K3Ag5F8 (space group Amm2) by DFT (PBEsol) (remark: doubtful: the cell and its end members may not have kept one structure) → energy relative to the composition-weighted average of AgF and KF in their P63/mmc forms 47.24 meV atom⁻¹